Calculated properties

When gaseous CoCp(PF3) (name: (cyclopentadienyl)(trifluorophosphine)cobalt) is calculated with B2GP-PLYP-D3(BJ)//ωB97X-D3(BJ) (remark: not checked against measurements), the vertical ionization energy is 8.14 eV.
When Cl on O's site in amorphous InGaZnO4 of low density (5.53 g/cm³) (mean over sites) is calculated with HSE06 (remark: a learned potential made the glass; not checked against measurements; a lower hop is often missed; one hop doesn't show how mobile it is; the sites that gave a value needn't be typical), the lowest single-hop barrier (charge +1, Cl moves to another place) is 0.96 eV.
When an N atom (bonded to 2 C and Hf) of intact adsorbed HfCp(NMe2)3 on dried a-SiO2 slab with a free OH coverage of 1.4 nm⁻² and strained Si exposed at the surface (θ = 0.69 nm⁻²) is calculated with PBEsol ΔSCF on r2SCAN+rVV10 geometries (remark: not checked against measurements; one small patch, and a learned potential made the glass; the surface is metastable, as it has a lower form; partly dissociated, with a bond stretched by over 18%), the core-level N 1s binding-energy shift (relative to N bonded to 2 C and Hf in gaseous HfCp(NMe2)3, a mean over 3 such atoms) is 1.38 eV.
We ran r2SCAN ΔSCF on r2SCAN+rVV10 geometries on a Cl atom (in Cl4W; bonded to W; one of 2 alike) of reacted WCl5 (split into Cl4W (on Mo and O) and Cl (on Mo)) on Mo(110) with one threefold-site O atom per two top-layer Mo atoms (2×1 periodicity) (θ = 0.89 nm⁻²) (remark: its lab check passed, but had no case like this; other products may be lower) and found that its core-level Cl 2p3/2 binding energy (from the Fermi level, calibrated to one measured line) is 198.27 eV.
When the reaction Ca(HCOO)2* → Ca vacancy + Ca(HCOO)2(g) at a top Ca atom (originally bonded to 7 F) on CaF2(111) (1.52 nm² cell) is calculated with RPBE//r2SCAN+rVV10 (remark: not checked against measurements), the desorption energy of the etch product is 3.27 eV.
When the reaction Ge-H* + Ti(OiPr)4 → Ge-Ti(OiPr)3* + iPrOH (ligand exchange on a hydrogen-ended surface) on H-covered Ge(100)-(2×1) at 1 ML (one H per dimer atom) (surface cell area 1.28 nm²) is calculated with rev-vdW-DF2//r2SCAN+rVV10 (remark: not checked against measurements; the saddle may be that of another motion), the overall barrier (largest rise from any state to a later one, desorption included) is 0.83 eV.
When Y on Al's site next to a vacancy of Al in wurtzite AlN (P63mc) (charge -1, spin 1, about Cs symmetry, nucleus: Al with 4 N at 1.86 to 1.89 Å, 1.86 Å from the atom with the most spin, mean of 2 alike) is calculated with HSE06 (remark: the isotropic part lacks core polarization), the isotropic ²⁷Al hyperfine coupling a is -14.1 MHz and the axial ²⁷Al hyperfine coupling b (A∥ = a + 2b) is 0.44 MHz.
We ran harmonic transition-state theory on rev-vdW-DF2 on the reaction Ni(EtCp)2* → Ni(cyclo[C(CHCH3)CHCHCHCH])(EtCp)* + H* on Al/Ni-terminated NiAl(110) precovered with 4.9 C2H5 per nm² (1.64 nm² cell) (remark: this method missed its lab check on clean surfaces' barriers; may be too fast, as any rise to the separated fragments isn't counted) and found that its log10 of the forward rate constant in s⁻¹ (200 °C) is 5.5, its log10 of the forward rate constant in s⁻¹ (300 °C) is 6.8, its log10 of the forward rate constant in s⁻¹ (400 °C) is 7.7 and its log10 of the reaction probability per collision from the gas (300 °C, if the layer doesn't block it) is -5.4.
We ran r2SCAN on r2SCAN+rVV10 geometries on an O atom (in a molecule with no bond to the surface; bonded to H and S; donating an H bond to O) of intact adsorbed MeSO3H on dimerized Si(100) (2×1) fully covered by OH/H pairs, one per dimer, with the OH groups in line along one side of the row (θ = 0.85 nm⁻²) (remark: the surface is metastable, as it has a lower form; at best metastable, as a reacted form is lower) and found that its Bader charge of O (ground state) is -1.33 e, its Bader charge of O (with the core hole, counting its charge) is -0.76 e and its adsorbate's gain of Bader electrons with the core hole (which overstates the charge transfer) is 0.13.
When calcium diffusion via vacancies in ruthenium aluminide (Pm-3m, cubic) (substitutional on the Al site, paired with an Al vacancy, chemical potentials limited by the elemental phases or spontaneous vacancy formation, competing compounds neglected) is calculated with PBEsol on r2SCAN geometries (remark: the same calculation in r2SCAN missed its lab check; an upper bound; the vacancy wasn't relaxed in its final electronic state; diffusion in real samples may be far faster), the activation energy of diffusion with equilibrium vacancies (Ru-rich) is 5.57 eV and the activation energy of diffusion with equilibrium vacancies (Al-rich) is 6.83 eV.
We ran PBEsol on r2SCAN+rVV10 geometries on a polar o-phase (Pca21) Hf0.5Zr0.5O2 (001) layer between two grounded Si-terminated CoSi2 (001) contacts (8 cation planes thick, ordered alloy, fluorite-type CoSi2 strained to fit the film, abrupt single-domain model, polarization counted from cubic fluorite, with 1/2 O added and 1/2 H added for each outermost cation at its top interface, at the top electrode) (remark: the same calculation in r2SCAN+rVV10 missed its lab check; the electrode is strained by up to 5.1%; an electrode reconstructed; electrons in the film probably pin an interface's barrier; includes any change in the interface's bonding) and found that its change in the electron barrier on polarization switching (pointing away from the electrode minus toward it) is 1.69 eV.
We ran HSE06 (partly with r2SCAN force constants) + T-matrix and Boltzmann transport on a substitutional arsenic impurity at the nitrogen site in β-silicon nitride (6h N site, q = -2, As off-site, no free-carrier scattering, 1×10²⁰ cm⁻³) (remark: the same calculation in r2SCAN missed its lab check on dopants that give free carriers; this method makes the pure crystal's conductivity far too high) and found that its mean phonon-defect scattering rate from the mass change alone (2 THz) is 0.80 ns⁻¹, its mean phonon-defect scattering rate from the mass change alone (3 THz) is 11 ns⁻¹, its mean phonon-defect scattering rate from the mass change alone (4 THz) is 77 ns⁻¹, its mean phonon-defect scattering rate from the mass change alone (6 THz) is 110 ns⁻¹, its mean phonon-defect scattering rate from the mass change alone (8 THz) is 73 ns⁻¹ and its mean phonon-defect scattering rate from the mass change alone (12 THz) is 58 ns⁻¹.
When the thermal ALD recipe for Ru on Ru(10-11) that doses Ru(acac)2(CO)2, O2 and H2 in that order (doses: 10 Pa for 2 s then 100 Pa for 10 s then 100 Pa for 10 s, with 5 s purges, acac: acetylacetonate) is calculated with a mean-field microkinetic model on RPBE//rev-vdW-DF2 (worse than guessing on published processes) (remark: this model missed its lab check; the precursor already loosens a ligand as it lands; the model has no sink for the precursor's carbon, so any that stays limits growth; saturation is unsure, as dense layers rebuild the surface; etching; that may be false, as this functional puts deposition too far uphill), the net Ru growth per cycle (300 °C) is -0.19 atoms/nm².
When an O atom (bonded to 1 Ga and 2 Zn at 1.82 to 1.93 Å) in non-crystalline In–Ga–Zn oxide with [In]:[Ga]:[Zn] = 3:2:1 (melt-quench model no. 4, without defects) is calculated with LAK on r2SCAN geometries (remark: such values missed their lab check; a learned potential made the glass), the quadrupole coupling C_Q of ¹⁷O is -3.59 MHz.
When cleavage fracture on a (10-10) plane decorated with Mo_Ta substitutional defects in tantalum nitride (P-6m2, hexagonal) (WC-type lattice, Mo density 2.95 nm⁻² or 1 in 4 primitive plane cells, charge-neutral cell, cut between atomic layers 1.70 Å apart, exposing N on one side and Ta on the other) is calculated with r2SCAN+rVV10 on r2SCAN geometries (remark: not checked against measurements; r2SCAN probably overstates the clean faces' magnetism), the change in the rigid work of separation per Mo atom (from the pure crystal's) is -1.44 eV, the peak traction (in rigid separation, estimated at r2SCAN's peak opening) is 60.2 GPa and the relative change in the peak traction (from the pure crystal's, estimated at r2SCAN's peak opening) is -7.3 %.
When a Ga atom (bonded to 4 O; 3.43 Å from the defect) at interstitial H (charge -1; as a hydroxyl; nearest metals Zn at 2.4 Å, Zn at 2.4 Å, Zn at 2.5 Å, Zn at 2.6 Å and Ga at 2.7 Å) in amorphous gallium zinc oxide with an atomic Ga:Zn ratio of 1:1 is calculated with LAK on r2SCAN geometries (remark: such values missed their lab check; a learned potential made the glass; metals trap two of the electrons; includes a lasting rearrangement of the glass), the quadrupole coupling C_Q of ⁷¹Ga is 34.6 MHz.
When the breaking of the Si-Sn bond in a cluster model of SiGeSn, SiH2(OH)-SnH3, on reaction with HF2⁻ in the aqueous phase (3 added explicit waters, c(etchant) = 1 mol/L, along the associative path) is calculated with PBE0-D3(BJ)/SMD//B3LYP-D4 (remark: this method missed its lab check; no saddle was found, so a constrained structure stands in for it), the Gibbs energy of the first transition state relative to the separated reactants (Si-F forms, 25 °C) is 51.0 kJ/mol.
When the HCl-assisted oxidation by H2O2 in water of the Ge-Si bond in a Ge(SiH3)(OH)2-SiH3 cluster representing SiGe (3 further explicit waters, etchant at 1 mol/L, its parts already together, a second alternative to the lowest path found, multistep oxidation) is calculated with r2SCAN-D4/SMD//B3LYP-D4 (remark: this method missed its lab check; ωB97M-V's barriers for Ge and SiGe are far above those from measured etch rates), the Gibbs energy barrier at 25 °C (largest rise from the reactants or any minimum reached first) is 78.2 kJ/mol.
When the gas-phase ligand exchange SiBr(CH3)3 + Al(CH3)3 → Si(CH3)4 + Al(CH3)2Br is calculated with ωB97X-D3(BJ), the Si-C distance (new bond in the first product) is 1.88 Å, the Si-C Mayer bond order (new bond in the first product) is 1.12, the Hirshfeld charge on the Si in the first product is 0.39 e, the Al-Br distance (new bond in the second product) is 2.27 Å, the Al-Br Mayer bond order (new bond in the second product) is 1.12 and the Hirshfeld charge on the Al in the second product is 0.55 e.
We ran LAK on r2SCAN geometries on Zn2SnO4 (P4122) with Cl on 3.12% of the O sites (1.5×10²¹ cm⁻³) (periodic array of neutral dopants, site beside 3 Zn and 1 Sn, at the undoped r2SCAN lattice, site symmetry 1, no spin-orbit coupling) (remark: the same calculation in HSE06 missed its lab check) and found that its rise of the absorption edge (undoped host with as many electrons in rigid bands) is 1.357 eV, its optical effective mass (undoped host with as many electrons in rigid bands) is 0.466 m_e and its unscreened plasma energy (undoped host with as many electrons in rigid bands) is 2.14 eV.
When calcium diffusion via vacancies in pentatitanium trisilicide (P63/mcm, hexagonal) (substitutional on the Ti site, paired with V_Ti) is calculated with optB86b-vdW on r2SCAN geometries (remark: the same calculation in r2SCAN missed its lab check; an upper bound), the activation energy of diffusion at a fixed vacancy concentration is 2.64 eV.
We ran optB88-vdW//rev-vdW-DF2 on SiClCH3(ads) → CH3(ads) + SiCl(ads) on NiSi(010) (Ni–Si termination, axis order b < a < c) (remark: not checked against measurements) and found that its reaction energy (each species adsorbed separately) is -0.21 eV.
We ran r2SCAN with HSE06 band edges on a substitutional manganese impurity at the aluminum site in luzonite-type AlGa3As4 (ordered alloy, under the most favorable growth conditions for the defect, Δμ_Mn = -1.03 eV and Δμ_Al = -1.25 eV relative to the elemental phases) (remark: not converged with the cell's size; not checked against measurements) and found that its formation energy with Fermi level at valence band top (charge 0) is 1.19 eV.
When a recoiling S atom in MoS2 (2H polytype, bonded to 3 Mo, 150-atom cell at 0 K, at r2SCAN+rVV10's lattice, kicked along [-1 0.04 0.96 0.42], 4° from pointing at a bonded neighbour, on a line that passes 0.2 Å from the Mo atom 2.4 Å ahead, one trajectory after a recoil of 24.8 eV) is calculated with HSE06 on r2SCAN geometries (remark: not checked against measurements), the potential energy over the perfect crystal's (at the trajectory's highest frame) is 19.84 eV.